{"compound": "tetragonal Zr3Cu4Si6", "space_group": "I4/mmm", "method": "r2SCAN meta-GGA", "theoretical density [g/cm³]": 5.95, "energy above the convex hull of competing phases [meV atom⁻¹]": -1, "cohesive energy [eV/atom]": 5.20, "density of states at the Fermi energy [per eV per atom]": 0.21}
{"compound": "LaIr2Zn2", "space_group": "P4/mmm", "method": "r2SCAN meta-GGA", "formation enthalpy [eV/atom]": -0.57}
{"compound": "Sc2GeS4", "space_group": "Pnma", "method": "DD-r2SCANH with spin-orbit coupling", "excess of the smallest direct bandgap over the fundamental bandgap at the DD-r2SCANH level [eV]": 0.11}
{"compound": "triclinic FeHg7As8P8", "space_group": "P1", "method": "r2SCAN+rVV10", "formation enthalpy [eV/atom]": 0.13}
{"compound": "tetragonal Ga3Sb(NO2)4(NO3)16", "space_group": "I-4", "system": "(101) slab", "method": "r2SCAN+rVV10", "remark": "may be polar", "surface energy σ [J m⁻²]": 0.28}
{"compound": "orthorhombic Tc6Co5Ga", "space_group": "Pmma", "method": "r2SCAN meta-GGA", "remark": "the magnetic order is undecided", "total magnetic moment per atom [Bohr magnetons per atom]": 0.00}
{"compound": "Lu3Ga5O12", "space_group": "Ia-3d", "system": "Re on Lu's site", "method": "the study of a defect in HSE06 (with r2SCAN's lattice and size correction)", "EC − ED (HSE06) [eV]": 1.59, "depth of the deepest CTL from the closest band edge (HSE06 hybrid functional) [eV]": 2.50}
{"compound": "hexagonal Sr2Mg12Pt7", "space_group": "P-6", "system": "(11-20) slab", "method": "r2SCAN meta-GGA", "surface energy σ [J m⁻²]": 0.96}